Formula, Case, Theory, Remark, Result
"a 2-atom W cluster on TiN(111), with a full layer of O in the places of the next N, and H on one O in three", lowest flat-lying form, r2SCAN+rVV10, an idealized termination, shortest intracluster W–W distance 2.17 angstrom; minimum distance to surface O atoms 2.00 angstrom; overall charge state of the cluster from Bader charge analysis 0.87 e; net Hirshfeld spin moment of the cluster 0.6 Bohr magnetons; cluster adhesion energy referenced to the unrelaxed gas-phase cluster in its supported shape (positive means bound) 2.81 eV
a 2-atom W cluster on Cu(100), lowest flat-lying form, r2SCAN+rVV10, -, shortest intracluster W–W distance 2.17 angstrom; minimum distance to surface Cu atoms 2.50 angstrom; overall charge state of the cluster from Bader charge analysis 0.43 e; net Hirshfeld spin moment of the cluster 0.0 Bohr magnetons; cluster adhesion energy referenced to the unrelaxed gas-phase cluster in its supported shape (positive means bound) 6.34 eV
6-atom W nucleus on a Pt(111) substrate, lowest in energy among the heaped or upright isomers, r2SCAN+rVV10, the program warned about an electronic state, shortest intracluster W–W distance 2.46 angstrom; minimum distance to surface Pt atoms 2.49 angstrom; overall charge state of the cluster from Bader charge analysis 2.85 e; net Hirshfeld spin moment of the cluster 0.0 Bohr magnetons; cluster adhesion energy referenced to the unrelaxed gas-phase cluster in its supported shape (positive means bound) 18.99 eV
a 5-atom W cluster on bare β-Mo2N(001), lowest flat-lying form, PBEsol, -, shortest intracluster W–W distance 2.44 angstrom; minimum distance to surface N atoms 2.01 angstrom; overall charge state of the cluster from Bader charge analysis 0.25 e; net Hirshfeld spin moment of the cluster 0.0 Bohr magnetons; cluster adhesion energy referenced to the unrelaxed gas-phase cluster in its supported shape (positive means bound) 18.81 eV
6-atom W cluster on the bare α-Al₂O₃(0001) surface, lowest in energy among the heaped or upright isomers, r2SCAN+rVV10, -, shortest intracluster W–W distance 2.44 angstrom; minimum distance to surface O atoms 2.17 angstrom; overall charge state of the cluster from Bader charge analysis 0.46 e; net Hirshfeld spin moment of the cluster 1.8 Bohr magnetons; cluster adhesion energy referenced to the unrelaxed gas-phase cluster in its supported shape (positive means bound) 7.74 eV
W_2 cluster on the clean AlN(101̄0) surface, energetically preferred flat adsorption geometry, r2SCAN+rVV10, -, shortest intracluster W–W distance 2.25 angstrom; minimum distance to surface N atoms 2.01 angstrom; overall charge state of the cluster from Bader charge analysis -0.14 e; net Hirshfeld spin moment of the cluster 0.0 Bohr magnetons; cluster adhesion energy referenced to the unrelaxed gas-phase cluster in its supported shape (positive means bound) 5.89 eV
5-atom W nucleus on a Ta(110) substrate, lowest in energy among the heaped or upright isomers, r2SCAN+rVV10, -, shortest intracluster W–W distance 2.41 angstrom; minimum distance to surface Ta atoms 2.51 angstrom; overall charge state of the cluster from Bader charge analysis -1.67 e; net Hirshfeld spin moment of the cluster 0.0 Bohr magnetons; cluster adhesion energy referenced to the unrelaxed gas-phase cluster in its supported shape (positive means bound) 19.80 eV
a 3-atom W cluster on bare bixbyite In2O3(111), "lowest form found, including any reaction with the surface", r2SCAN+rVV10, "may include a change of the surface itself; it reacts with the surface, and a lower structure may well be missing", shortest intracluster W–W distance 2.52 angstrom; minimum distance to surface O atoms 1.70 angstrom; overall charge state of the cluster from Bader charge analysis 4.10 e; net Hirshfeld spin moment of the cluster 0.0 Bohr magnetons; cluster adhesion energy referenced to the unrelaxed gas-phase cluster in its supported shape (positive means bound) 15.53 eV
"a 6-atom W cluster on bare tetragonal W2N(001), of the β-Mo2N type", lowest flat-lying form, PBEsol, "the surface is metastable, as it has a lower form", shortest intracluster W–W distance 2.54 angstrom; minimum distance to surface N atoms 1.99 angstrom; overall charge state of the cluster from Bader charge analysis 0.20 e; net Hirshfeld spin moment of the cluster 0.0 Bohr magnetons; cluster adhesion energy referenced to the unrelaxed gas-phase cluster in its supported shape (positive means bound) 28.04 eV
W_5 cluster on bare TaN(100) with a distorted cubic structure of the substrate, lowest in energy among the heaped or upright isomers, PBEsol, "a soft, vacancy-free slab, unlike the real crystal", shortest intracluster W–W distance 2.51 angstrom; minimum distance to surface N atoms 2.03 angstrom; overall charge state of the cluster from Bader charge analysis 0.49 e; net Hirshfeld spin moment of the cluster 0.0 Bohr magnetons; cluster adhesion energy referenced to the unrelaxed gas-phase cluster in its supported shape (positive means bound) 13.53 eV
a 5-atom W cluster on bare GaN(10-10), lowest heaped or upright form, r2SCAN+rVV10, -, shortest intracluster W–W distance 2.41 angstrom; minimum distance to surface N atoms 2.05 angstrom; overall charge state of the cluster from Bader charge analysis 1.83 e; net Hirshfeld spin moment of the cluster 0.0 Bohr magnetons; cluster adhesion energy referenced to the unrelaxed gas-phase cluster in its supported shape (positive means bound) 10.29 eV
a 3-atom W cluster on α-cristobalite SiO2(101) with 4.9 F per nm², lowest flat-lying form, r2SCAN+rVV10, the flat form isn't level, shortest intracluster W–W distance 2.25 angstrom; minimum distance to surface F atoms 2.17 angstrom; overall charge state of the cluster from Bader charge analysis 0.85 e; net Hirshfeld spin moment of the cluster 0.0 Bohr magnetons; cluster adhesion energy referenced to the unrelaxed gas-phase cluster in its supported shape (positive means bound) 1.54 eV
"supported W_5 cluster on NH₂- and NH-covered β-Si₃N₄(101̄0) (4.5 and 4.5 per nm², respectively)", lowest in energy among the heaped or upright isomers, r2SCAN+rVV10, -, shortest intracluster W–W distance 2.32 angstrom; minimum distance to surface N atoms 2.28 angstrom; overall charge state of the cluster from Bader charge analysis 0.14 e; net Hirshfeld spin moment of the cluster 0.1 Bohr magnetons; cluster adhesion energy referenced to the unrelaxed gas-phase cluster in its supported shape (positive means bound) 5.10 eV
a 3-atom W cluster on Rh(111), lowest flat-lying form, PBEsol, -, shortest intracluster W–W distance 2.49 angstrom; minimum distance to surface Rh atoms 2.47 angstrom; overall charge state of the cluster from Bader charge analysis 1.37 e; net Hirshfeld spin moment of the cluster 0.0 Bohr magnetons; cluster adhesion energy referenced to the unrelaxed gas-phase cluster in its supported shape (positive means bound) 12.89 eV
a 4-atom W cluster on monolayer WS2, lowest heaped or upright form, r2SCAN+rVV10, -, shortest intracluster W–W distance 2.26 angstrom; minimum distance to surface S atoms 2.29 angstrom; overall charge state of the cluster from Bader charge analysis 1.47 e; net Hirshfeld spin moment of the cluster 0.0 Bohr magnetons; cluster adhesion energy referenced to the unrelaxed gas-phase cluster in its supported shape (positive means bound) 4.97 eV
W_5 cluster on a 1T-HfS₂ monolayer, energetically preferred flat adsorption geometry, r2SCAN+rVV10, the flat form isn't level, shortest intracluster W–W distance 2.29 angstrom; minimum distance to surface S atoms 2.31 angstrom; overall charge state of the cluster from Bader charge analysis 1.83 e; net Hirshfeld spin moment of the cluster 1.7 Bohr magnetons; cluster adhesion energy referenced to the unrelaxed gas-phase cluster in its supported shape (positive means bound) 8.26 eV
6-atom W nucleus on a Ti(0001) substrate, energetically preferred flat adsorption geometry, PBEsol, the program warned about an electronic state; the slab's magnetism may be an artefact, shortest intracluster W–W distance 2.49 angstrom; minimum distance to surface Ti atoms 2.45 angstrom; net Hirshfeld spin moment of the cluster 0.0 Bohr magnetons; cluster adhesion energy referenced to the unrelaxed gas-phase cluster in its supported shape (positive means bound) 24.73 eV